formula & symmetry & case & functional & remark & result \\
\hline
A15 Nb$_3$Si & Pm$\bar{3}$n, cubic & +0.5% uniaxial strain parallel to [110] & WC & - & density of electronic states g(E) within roughly 0.2 eV on either side of the Fermi level 1.366 states/eV per atom \\
AuTaO3 & R-3c & - & DD-RSH-CAM & - & computed electronic band gap 2.64 eV \\
Co$_2$C & Pnnm, orthorhombic & - & r²SCAN & - & electron-phonon coupling parameter 0.164; electron mean free path at 300 K 8.713 nm \\
TiTeSe2S2 & P-1 & +2.4% biaxial strain in the (100) plane & r²SCAN+D3(BJ) & - & min. optical phonon freq. at Γ (imag. as negative) -48.31 cm-1 \\
GaAl$_2$P$_2$Sb & I$\bar{4}$m2, tetragonal & - & PBEsol & - & isotropic shear modulus μ (Hill approximation) 39.22 GPa; Hill Young's modulus E$_H$ 99.62 GPa; C$_{11}$ 133.2 GPa; C$_{12}$ 29.10 GPa; C$_{13}$ 53.65 GPa \\
Mg3ZnO4 & C2/m & +0.75% biaxial strain in the (100) plane & HSE06 & - & computed lowest direct bandgap 5.468 eV \\
Ag$_2$AcScSe$_4$ & P2/m, monoclinic & - & PBEsol & doubtful & hole effective mass (harmonic mean over directions) 0.279 m_0 \\
ScInAl2N4 & R-3m & at 10 GPa & PBEsol & doubtful: the k-mesh, or the interpolation on it, may be too coarse & average κ$_L$ at 300 K 18.35 W/m·K; lattice thermal conductivity in the c direction at 300 K 13.23 W/m·K; average κ$_L$ at 300 K (isotopically pure) 18.37 W/m·K \\
Mg$_3$CdTe$_2$S$_2$ & Cmm2, orthorhombic & - & PBEsol & - & computed electronic band gap 1.32 eV \\
Ba$_4$PI$_4$Br & C2/m, monoclinic & - & revPBE0 & - & computed lowest direct bandgap 3.197 eV \\
MgLaCuZn & F$\bar{4}$3m, cubic & lattice parameters set to MgScCuZn values & r²SCAN & - & density of electronic states g(E) within roughly 0.2 eV on either side of the Fermi level 0.331 states/eV per atom; mean Fermi speed 5.241 10⁵ m/s; directionally averaged bare plasma frequency 3.937 eV; orientation-averaged ρλ product 18.84 10⁻¹⁶ Ω m² \\
MgFeO$_2$ & I4$_1$/amd, tetragonal & - & AM05 & - & V/N 9.5 Å³ per atom \\